Computed values

optB86b-vdW on r2SCAN geometries run on Ni2Al3 (P-3m1), Pd on Ni's site, rich limits set by the pure elements or spontaneous vacancies, ignoring other compounds (remark: not checked against measurements) finished: heat of solution of bulk palladium at the Ni-rich limit = -0.17 eV, heat of solution of bulk palladium at the Al-rich limit = -1.71 eV
r2SCAN on HSE06 geometries run on 4H-SiC, C–Si complex (Cᵢ–Si_C), 4H polytype, charge +1, spin 1/2, on the quasi-cubic site of C, about Cs symmetry, nucleus: C with 4 Si at 1.82 to 1.87 Å, 2.7 Å from the atom with the most spin, mean of 2 alike (remark: this charge is never the stable one) finished: spin-up minus spin-down electron count in the atom's Voronoi cell = 0.017 electrons
r2SCAN+rVV10 run on freestanding (011)-oriented Hf₀.₅Zr₀.₅O₂ thin film 8 cation layers thick, cut from the ferroelectric orthorhombic Pca2_1 phase, P ∥ c, Hf/Zr layer-ordered, ε = +1.5% biaxial, 1 OH⁻ on the +P face and 1 H⁺ on the −P face per 39 Å² (remark: not checked against measurements; the bare film is only metastable; sensitive to the arrangement of H) finished: IP − IP_bare (each from the bulk valence band edge and averaged over both faces) = 0.22 eV
hybrid DFT (HSE06) run on Ge dangling bond (backed by two Si and one Ge) with N in place of the Ge near the interface of SiO2 on relaxed Si0.75Ge0.25(001), z = 0.9 Å into Si₀.₇₅Ge₀.₂₅, with z = 0 at interface 1 (remark: one site in one model; this method missed its lab check) finished: A_iso(73Ge) of the atom with the highest spin population, q = -1 = -280.6 MHz
rev-vdW-DF2 run on PtF₆ adsorbed on Si-terminated PtSi(011) (axes b < a < c) precovered with 5.1 F per nm², simulation cell of 1.58 nm² in the surface plane (remark: this method missed its lab check on clean surfaces; the surface itself rearranges; an adsorbed state may be short-lived; it may split as it lands) finished: coverage-induced change in adsorption energy from the clean surface (positive if weaker) = 2.41 eV
DFT (PBEsol) run on wurtzite ZnO with Be on 25% of the cation sites, (0001) film at -2% biaxial strain, one quasi-random Zn36Be12O48 cell, lowest unconstrained path found for polarization reversal in 48 formula units (remark: not checked against measurements) finished: ferroelectric switching energy barrier = 48.2 meV per formula unit
HSE06 ΔSCF run on GeO₂ on (111)-oriented Ge, O atom (bonded to 2 Ge at 1.73 to 1.79 Å with an angle of 136°; 3.6 Å from the defect's centre; 0.5 Å into the amorphous GeO2 from the interface) at a Ge dangling bond (backed by three Ge) (charge 0; spin moment 1 μB; 1.0 Å into the Ge from the interface) in a stack (remark: atoms' shifts narrowly missed their lab check; one small model of the interface; the mean of any spin-split line) finished: O 1s CLS vs. the same atom with the defect absent = -0.01 eV
DFT (PBEsol) run on amorphous SiO2 with 4.1 OH per nm², band of the Hf-Cl stretch of Cl bonded to Hf (mixed with the torsion of OH bonded to Si; 2 modes per cell) at the reacting site after the step O-H* + HfCl4 → O-HfCl3* + HCl, 1.5 nm² cell (remark: not checked against measurements; one small patch, and a learned potential made the glass; the product may have lower forms; less sure, as it couples to atoms that were held; rough, from few k-points) finished: integrated IR absorption intensity per cell, summed over both in-plane polarisations = 110 km/mol
hybrid DFT (HSE06) run on Ge, O–C complex (Oᵢ–C_Ge), at the measured lattice, charge 0, Cs symmetry, local vibrational mode: the 3rd highest of 5 finished: ω_harm (64-site cell, 1 k-point) = 543 cm⁻¹
CCSD(T)//ωB97X-D3(BJ) run on the gas-phase ion-pair formation e⁻ + LaH(iPr)2 → La(iPr)2⁺ + H⁻ + e⁻ (remark: not checked against measurements) finished: 0 K thermochemical threshold energy = 6.61 eV
r2SCAN+rVV10 on rev-vdW-DF2 geometries run on bare RuAl(110), ordered monolayer of the phosphonic acid C6H7O3P (R-PO(OH)2 → RPO3H* + ½ H2, R = phenyl), 3.19 molecules per nm², 2 per cell (remark: this kind of calculation missed its lab check; r2SCAN+rVV10's magnetism here may be an artefact; such changes were mostly too negative; a ring has leant over, and binds through its carbons) finished: coating-induced work function change = -0.28 eV
PBE0-D3(BJ)/SMD//B3LYP-D4 run on Si(SiH₃)₃-SiH₃ silicon model cluster with its Si-Si bond oxidized by CH3C(O)OOH + HF in aqueous solution, 3 more explicit waters, c(etchant) = 1 mol/L, etchant preassembled, oxidation in multiple steps (remark: this method missed its lab check) finished: effective activation Gibbs energy at 25 °C (maximum rise above the lowest preceding minimum, reactants included) = 104.7 kJ mol⁻¹, log₁₀(k_TST/s⁻¹) per bond (25 °C, [preassociated etchant] = 1 M) = -5.5
LAK with a full core hole on r2SCAN geometries run on amorphous InGaZnO4 of low density (5.24 g/cm³), O atom (neighbours Zn at 1.86 Å (which has 3 O), Zn at 1.89 Å (4 O), In at 2.05 Å (5 O)), defect-free, quenched sample 8, 1 eV broadening, energy scale calibrated to ZnO's measured peak (remark: such values missed their lab check; a learned potential made the glass) finished: O K-edge absorption onset at a cross section of 0.25 Mb = 531.52 eV, normalized first moment of the O K-edge XAS spectrum over 528–548 eV = 538.28 eV, position of the 1st of 4 absorption peaks at the O K edge = 532.8 eV, energy of the 2nd of 4 maxima in the oxygen K-edge X-ray absorption spectrum = 537.0 eV, energy of the 3rd of 4 peaks in the O K-edge XAS spectrum = 539.9 eV, oxygen K-edge absorption peak energy (4th of 4 peaks) = 545.1 eV
optB88-vdW//rev-vdW-DF2 run on CH₂OH* → CHOH* + H* on Hf/N-terminated HfN(100) (remark: the same calculation in rev-vdW-DF2 missed its lab check) finished: barrier height from the adsorbed reactant to the transition state = 1.57 eV
r2SCAN on r2SCAN+rVV10 geometries run on Cu(100) (clean surface), surface Cu atom (bonded to 8 Cu, and to In of the adsorbate; level with the adsorbate-free surface's top heavy atom; one of 2 alike) beside reacted InMe3 (split into CH3In (on Cu) and 2 × CH3 (on Cu)), at a coverage of 0.99/nm² (remark: other products may be lower) finished: ground-state Bader charge of Cu = -0.09 e, Bader charge of Cu with the core hole (hole charge included) = 0.38 e, initial-state ΔBE(Cu 2p3/2) range across like atoms (max − min) = 0.13 eV
rev-vdW-DF2 on r2SCAN+rVV10 geometries run on Si₂N₂O (amorphous), reaction Si-O + H2S → Si-SH + H-O of one molecule with one Si-O bond, one site picked for a low-lying TS, d(Si–O) = 1.63 Å, ∠Si–O–Si = 122°, attacked Si bound to 3 O + 1 N, leaving O to 2 Si (remark: not checked against measurements; a learned potential made the glass) finished: energy of the pre-reaction complex relative to the gas-phase molecule and the bare glass = 0.09 eV
PBE0-D3(BJ)/SMD//B3LYP-D4 run on nucleophilic cleavage of the Si–Br bond in Si(SiH₃)₃–Br (a cluster model for Si following a halogen etch) by the F⁻ anion in aqueous media, associative pathway, 6 additional explicit waters, etchant concentration 1 mol/L (remark: this method missed its lab check; rough, as its top isn't a saddle) finished: effective activation Gibbs energy at 25 °C (maximum rise above the lowest preceding minimum, reactants included) = 31.4 kJ mol⁻¹, lg(k/s⁻¹) per bond from Eyring theory at 25 °C and c(etchant) = 1 mol/L = 7.3
RPBE//rev-vdW-DF2 run on adsorbed HCOOH on Ru(0001) bearing 1.3 preadsorbed 2,4-dimethylpentadienyl (dmpd) groups per nm², 1.59 nm² cell, dmpd: 2,4-dimethylpentadienyl (remark: the same calculation in rev-vdW-DF2 missed its lab check on clean surfaces) finished: energy of adsorption (negative = exothermic) = -0.10 eV
r2SCAN + T-matrix and Boltzmann transport run on AlN, Co interstitial (Coᵢ), q = -1, defect density 1×10²⁰ cm⁻³, without phonon-carrier scattering, orientational average (remark: this method missed its lab check on dopants that give free carriers; the defect's scattering is probably a little low) finished: 300 K lattice thermal conductivity with phonon MFPs boundary-limited to 20 nm = 26.0 W/(m K), 300 K lattice thermal conductivity with phonon MFPs boundary-limited to 100 nm = 50.0 W/(m K), 300 K lattice thermal conductivity with phonon MFPs boundary-limited to 1000 nm = 81.2 W/(m K)
r2SCAN+rVV10 on rescaled r2SCAN geometries run on RhSi (Pnma), Ar trapped at a vacancy of Rh, Ar next to 3 Rh and 5 Si, host Si displaced off the lattice sites (remark: not checked against measurements; the small cell strains the interstitial, raising its energy) finished: ZPE-uncorrected E_bind(Ar_i–vacancy) with attraction taken as positive = 3.75 eV, E_b(Ar–vacancy) for interstitial Ar (positive = bound, incl. r²SCAN ZPE) = 3.76 eV
HSE06-D3(BJ)//r2SCAN+rVV10 with a CCSD(T) cluster correction run on Si(110), with one F on each top Si atom, etch step (*Si)(*SiF)2SiF + H2O(g) → (*Si)(*SiF)2Si(OH) + HF(g) (H2O replacing F), 1.25 nm² cell (remark: r2SCAN+rVV10 missed its lab check on barriers) finished: E_a (from the adsorbed state) = 1.33 eV, saddle-point energy relative to the separated-reactant asymptote = 1.02 eV, ΔE‡_rev (adsorbed products → TS) = 0.50 eV
rev-vdW-DF2//r2SCAN+rVV10 run on initially bare monoclinic WO3(001), after adsorbing 5.5 HF per nm², 1.08 nm² cell finished: shift of the vacuum level from the unmodified surface, relative to the potential deep in the slab = -0.01 eV
r2SCAN with half a core hole run on amorphous Ga-Zn oxide (Ga:Zn = 1:5), O atom (neighbours Zn at 1.83 Å (which has 4 O), Zn at 1.86 Å (4 O), Zn at 1.91 Å (4 O); 2.74 Å from the defect) at an O vacancy (charge +2; the missing O was bonded to 1 Ga and 2 Zn; nearest metals Ga at 2.4 Å, Zn at 2.7 Å, Zn at 2.7 Å, Zn at 2.7 Å and Zn at 2.8 Å), 1 eV broadening, energy scale calibrated to ZnO's measured peak (remark: such values missed their lab check; a learned potential made the glass) finished: O K-edge absorption onset at a cross section of 0.25 Mb = 531.59 eV, normalized first moment of the O K-edge XAS spectrum over 528–548 eV = 538.97 eV, position of the 1st of 3 absorption peaks at the O K edge = 536.6 eV, energy of the 2nd of 3 maxima in the oxygen K-edge X-ray absorption spectrum = 541.6 eV, energy of the 3rd of 3 peaks in the O K-edge XAS spectrum = 546.6 eV
r2SCAN+rVV10 run on cubic zinc-blende AlN with 4.17% of the cations substituted by Ga and 4.17% by Gd, zero external stress, random alloy modelled by one Al₄₄Ga₂Gd₂N₄₈ SQS (remark: not checked against measurements) finished: energy above the wurtzite phase = 49.1 meV per formula unit